the P4/mmm MnPt (110)/R$\bar{3}$m RbSmO$_2$ (10$\bar{1}$4) interface was studied in r²SCAN+rVV10 with HSE06 band edges (remark: this method failed a lab check: a barrier's change between two metals on one substrate; 4f levels left out), where its electron barrier height equals 1.95 eV and its hole barrier height equals 2.94 eV.
Within r²SCAN+rVV10 with HSE06 band edges, Im-3m V(100) on Pm-3m SrZrO3(100) (remark: this method failed a lab check: a barrier's change between two metals on one substrate) is found to have an electron barrier height of 1.38 eV and a hole barrier height of 3.46 eV.
Within r²SCAN+rVV10 with HSE06 band edges, the Fm$\bar{3}$m AcH$_2$ (111)/P$\bar{6}$m2 GaSe (0001) interface (remark: this method failed a lab check: a barrier's change between two metals on one substrate) is found to have an electron barrier height of 0.236 eV and a hole barrier height of 1.54 eV.
the Pm$\bar{3}$m YPd$_3$ (100)/Pnma BiCuS$_2$ (001) interface was studied in r²SCAN+rVV10 with HSE06 band edges (remark: this method failed a lab check: a barrier's change between two metals on one substrate), where its electron barrier height equals 0.0315 eV and its hole barrier height equals 1.17 eV.
Within r²SCAN+rVV10 with HSE06 band edges, P63/mmc Er(10-10) on P63/mmc Al5C3N(0001) (remark: this method failed a lab check: a barrier's change between two metals on one substrate; 4f levels left out) is found to have an electron barrier height of 0.404 eV and a hole barrier height of 1.90 eV.
Within r²SCAN+rVV10 with HSE06 band edges, the Pm$\bar{3}$m HoHg (111)/F$\bar{4}$3m SiC (100) interface, coincidence cell 4 (remark: this method failed a lab check: a barrier's change between two metals on one substrate; 4f levels left out) is found to have an electron barrier height of 1.22 eV and a hole barrier height of 1.00 eV.
Within r²SCAN+rVV10 with HSE06 band edges, Ru(0001) on Al2O3(01−12) (corundum structure) is found to have an electron barrier height of 4.19 eV.
Within r²SCAN+rVV10 with HSE06 band edges, the Pm$\bar{3}$m MgPd (110)/P$\bar{4}$m2 Si$_3$Ge (112) [diamond structure (110)] interface (remark: this method failed a lab check: a barrier's change between two metals on one substrate) is found to have an electron barrier height of 0.486 eV and a hole barrier height of 0.339 eV.
the P$\bar{6}$m2 MoC (10$\bar{1}$0)/R$\bar{3}$ MgPSe$_3$ (0001) interface, coincidence cell 2 was studied in r²SCAN+rVV10 with HSE06 band edges (remark: this method failed a lab check: a barrier's change between two metals on one substrate), where its electron barrier height equals 1.25 eV and its hole barrier height equals 1.75 eV.
the P$\bar{3}$m1 TiTe$_2$ (0001)/F$\bar{4}$3m BeS (110) interface was studied in r²SCAN+rVV10 with HSE06 band edges (remark: this method failed a lab check: a barrier's change between two metals on one substrate), where its electron barrier height equals 1.81 eV and its hole barrier height equals 2.27 eV.
Within r²SCAN+rVV10 with HSE06 band edges, the Fm$\bar{3}$m Rh (100)/Pnma CaZrO$_3$ (100) interface (remark: this method failed a lab check: a barrier's change between two metals on one substrate) is found to have an electron barrier height of 2.22 eV and a hole barrier height of 3.41 eV.
Within r²SCAN with HSE06 band edges, the Pd$_2$Ge/Si (111) contact is found to have an electron barrier height of 0.552 eV and a hole barrier height of 0.567 eV.
P63/mmc NbSe2(0001) on Pnma CuSbS2(001) was studied in r²SCAN+rVV10 with HSE06 band edges (remark: this method failed a lab check: a barrier's change between two metals on one substrate), where its electron barrier height equals 0.950 eV and its hole barrier height equals 0.689 eV.
Fm-3m Ir(111) on P-3m1 SrMg2N2(10-11), fit 3 was studied in r²SCAN+rVV10 with HSE06 band edges (remark: this method failed a lab check: a barrier's change between two metals on one substrate), where its electron barrier height equals 1.91 eV and its hole barrier height equals 1.04 eV.
the Ti (0001)–ML HfS$_2$ interface was studied in r²SCAN+rVV10 with HSE06 band edges (remark: the sheet didn't stay whole; this method failed a lab check: a barrier's change between two contacts, against spectra), where its electron barrier height equals 0.604 eV and its hole barrier height equals 1.45 eV.
Within r²SCAN+rVV10 with HSE06 band edges, Pm-3m YB6(110) on P-4m2 InGaAs2(001) [zincblende (100)], fit 4 (remark: this method failed a lab check: a barrier's change between two metals on one substrate) is found to have an electron barrier height of 0.108 eV and a hole barrier height of 0.451 eV.
the Fm$\bar{3}$m Au (110)/Ibam Ba$_2$ZnSb$_2$ (010) interface, coincidence cell 2 was studied in r²SCAN+rVV10 with HSE06 band edges (remark: this method failed a lab check: a barrier's change between two metals on one substrate), where its electron barrier height equals 0.332 eV and its hole barrier height equals 0.283 eV.
Within r²SCAN with HSE06 band edges, the TaN/InGaAs$_2$ (001) contact (remark: this method failed a lab check: a barrier's change between two contacts on one III–V crystal; this method failed a lab check: a barrier's change between two nitrides or other such compounds on Si or Ge) is found to have an electron barrier height of -0.0283 eV and a hole barrier height of 0.547 eV.
the Pm$\bar{3}$m SrTl (110)/P2$_1$/c HfO$_2$ (10$\bar{1}$) interface was studied in r²SCAN+rVV10 with HSE06 band edges (remark: this method failed a lab check: a barrier's change between two metals on one substrate), where its electron barrier height equals 1.38 eV and its hole barrier height equals 4.28 eV.
the P$\bar{3}$m1 Ta$_2$C (10$\bar{1}$0)/Pnma LaYO$_3$ (110) interface was studied in r²SCAN+rVV10 with HSE06 band edges (remark: this method failed a lab check: a barrier's change between two metals on one substrate), where its electron barrier height equals 2.16 eV and its hole barrier height equals 4.19 eV.
Within r²SCAN with HSE06 band edges, the Lu$_3$Si$_5$/Si (111) contact is found to have an electron barrier height of 0.149 eV and a hole barrier height of 0.970 eV.
the P$\bar{3}$m1 TiTe$_2$ (0001)/R3m GeTe (11$\bar{2}$0) interface was studied in r²SCAN+rVV10 with HSE06 band edges (remark: this method failed a lab check: a barrier's change between two metals on one substrate), where its electron barrier height equals 0.791 eV.
the Pm$\bar{3}$m FeNi$_3$ (100)/P4$_2$/nmc ZrO$_2$ (100) interface, coincidence cell 3 was studied in r²SCAN+rVV10 with HSE06 band edges (remark: this method failed a lab check: a barrier's change between two metals on one substrate), where its electron barrier height equals 1.74 eV and its hole barrier height equals 3.95 eV.
the Au (111)–ML α-In$_2$Se$_3$ (octahedral In down) interface was studied in r²SCAN+rVV10 with HSE06 band edges (remark: this method failed a lab check: a barrier's change between two contacts, against spectra), where its electron barrier height equals -0.425 eV and its hole barrier height equals 1.96 eV.